## amorphous In-Ga-Zn oxide (In:Ga:Zn = 5:1:3), In atom (with a share of the trapped electrons; neighbours O at 2.10, 2.23 and 2.26 Å; nearest metal Zn at 2.55 Å; 2.17 Å from the defect) at an O vacancy holding one H (charge -1; as H on metal; the missing O was bonded to 2 In, 1 Ga and 1 Zn; nearest metals Ga at 2.0 Å, In at 2.2 Å, In at 2.2 Å, Zn at 2.3 Å and In at 3.4 Å)
r2SCAN ΔSCF results
remark: not checked against measurements; a learned potential made the glass; it may ionize in a larger cell; metals trap two of the electrons, and in HSE06 such forms are almost never as stable as charge +1; without the cell's charged background, about 0.2 eV higher per unit of positive charge
core-level In 3d binding-energy shift (relative to its element's mean in the defect-free film): -0.48 eV

## the aqueous equilibrium C3H5N2⁺ ⇌ C3H4N2 + H⁺, ligand, in any protonation state: imidazole
r2SCAN-D4/SMD//B3LYP-D4 with 12 explicit outer waters results
remark: the method's mean absolute error on like measurements is 2.0 log units
pKa at 25 °C: 5.0

## elementary step cyclo[C(CH)CHCHCHCH]* + O* -> cyclo[C(C)CHCHCHCH]* + OH* on the Ru(0001) surface
rev-vdW-DF2 results
remark: not checked against measurements
reaction energy (each species adsorbed separately): 0.46 eV

## amorphous In-Zn-O with In:Zn = 5:1, O atom (bonded to 2 In and 1 Zn; 1.77 Å from the defect) at interstitial H (charge -1; as a hydroxyl; nearest metals Zn at 2.1 Å, In at 2.5 Å, In at 2.5 Å, In at 2.6 Å and In at 3.2 Å)
HSE06 on r2SCAN geometries results
remark: such values missed their lab check; a learned potential made the glass; it may ionize in a larger cell; metals trap two of the electrons, and in HSE06 such forms are almost never as stable as charge +1
quadrupole coupling C_Q of ¹⁷O: 4.67 MHz

## the gas-phase reaction Hdmpd → CH3C(CH3)CHCCH2 + CH3, Hdmpd: 2,4-dimethyl-1,3-pentadiene, dmpd: 2,4-dimethylpentadienyl
optB88-vdW//PBE0-D3(BJ) results
reaction enthalpy at 298 K: 337.7 kJ/mol

## clean amorphous InGaZnO₄ surface, F atom (bonded to Zn of the surface) of intact adsorbed ClF3, adsorbed at an areal density of 0.86/nm²
r2SCAN ΔSCF on r2SCAN+rVV10 geometries results
remark: its lab check passed, but had no case like this; one small patch, and a learned potential made the glass; partly dissociated, with a bond stretched by over 18%; at best metastable, as a reacted form is lower
core-level F 1s binding energy (from the vacuum level of the adsorbate-free surface, calibrated to one measured line): 689.76 eV

## F-43m InP host with silicon incorporated at 1.56% of the indium lattice positions (3.1×10²⁰ cm⁻³), non-SOC calculation, ordered array of charge-neutral dopants, undoped r2SCAN+rVV10 cell parameters
DFT (r2SCAN) results
remark: not checked against measurements; the Fermi level is uncertain; the sampled k-points may miss some valleys
Fermi level above the conduction band edge: 0.849 eV

## bare Cu(111), surface Cu atom (bonded to 9 Cu, and to Cl and Si of the adsorbate; 0.1 Å above the adsorbate-free surface's top heavy atom) beside reacted SiMe2Cl2 (split into C2H6ClSi (on Cu) and Cl (on Cu)), coverage 1.14 per nm²
r2SCAN ΔSCF on r2SCAN+rVV10 geometries results
remark: its lab check passed, but had no case like this; other products may be lower
core-level Cu 2p3/2 binding energy (from the Fermi level, calibrated to one measured line): 932.67 eV
core-level Cu 2p3/2 binding-energy shift (relative to the substrate's own line): -0.14 eV
initial-state part of the Cu 2p3/2 shift (relative to the substrate's own line): -0.16 eV
final-state (screening) part of the Cu 2p3/2 shift (relative to the substrate's own line): 0.02 eV

## niobium (space group Im3̄m), free-standing wire, 1.06 nm across and running along [100],, 16-atom repeat unit
RPBE on rescaled r2SCAN geometries results
remark: not checked against measurements; run without spin, though it may be magnetic
excess energy over the bulk crystal (0 K): 0.875 eV/atom
excess energy per nominal surface area (0 K): 2.00 J/m²

## gaseous dicarbonyl(cyclopentadienyl)(ethyl)ruthenium (RuCpEt(CO)2), C atom (bonded to H, 2 C and Ru; one of 5 alike), isolated, in vacuum
r2SCAN on r2SCAN+rVV10 geometries results
Bader charge of C (ground state): -0.12 e
Bader charge of C (with the core hole, counting its charge): -1.22 e
range of the initial-state C 1s shifts over the like atoms (highest less lowest): 0.12 eV

## gas-phase proton-transfer reaction MoBr₄ + HI → MoBr₃I + HBr
ωB97M-V//ωB97X-D3(BJ) results
Eckart tunneling factor at the highest transition state (100 °C): 1
Eckart tunneling factor at the highest transition state (200 °C): 1
Eckart tunneling factor at the highest transition state (300 °C): 1
Eckart tunneling factor at the highest transition state (400 °C): 1

## clean Si-Co-Si trilayer-terminated CoSi₂(111) with adsorbed TaCl₅, coverage 0.91 × 10¹⁴ cm⁻², molecular state
r2SCAN+rVV10 results
remark: not checked against measurements; at best metastable, as a reacted form is lower in r2SCAN+rVV10
adsorption energy (negative if bound): -1.51 eV

## GaMe2(OiPr) adsorbed on hydroxylated α-Al2O3(0001), with 15.3 bridging OH per nm², coverage 0.73 × 10¹⁴ cm⁻², molecular state
r2SCAN+rVV10 results
net Bader charge on the adsorbate: -0.03 e
vacuum level shift on adsorption: 0.58 eV

## CaAg (space group Cmcm), (011) top surface, current along [100], single crystal with fully diffuse surfaces
r2SCAN + a Boltzmann size-effect model results
remark: not checked against measurements; its bulk resistivity comes from a calculation that missed its lab check
square-wire resistivity at 295 K (5 nm wide): 38.0 μΩ cm
square-wire resistivity at 295 K (10 nm wide): 26.7 μΩ cm
square-wire resistivity at 295 K (20 nm wide): 20.8 μΩ cm

## reaction Ti(HN(CH3)2)(N(CH3)2)2Cp(NH)* → Ti(N(CH3)2)2Cp(NH)* + HN(CH3)2* on N/Ti-terminated TiN(100)
RPBE//rev-vdW-DF2 results
remark: the barrier may be far too high, as the path may not begin at the reactant's lowest pose
activation barrier from the adsorbed reactant: 0.55 eV

## anyuiite (AuPb₂), structure optimized with r2SCAN
r2SCAN+SOC + Boltzmann transport with a constant relaxation time results
remark: the same calculation in r2SCAN missed its lab check on Hall coefficients for a constant mean free path
ordinary weak-field Hall coefficient at 295 K (negative if electron-like) (field along a): -1.68 ×10⁻¹⁰ m³/C
ordinary weak-field Hall coefficient at 295 K (negative if electron-like) (field along c): 1.01 ×10⁻¹⁰ m³/C
ordinary weak-field Hall coefficient at 295 K (negative if electron-like) (averaged over directions): -0.786 ×10⁻¹⁰ m³/C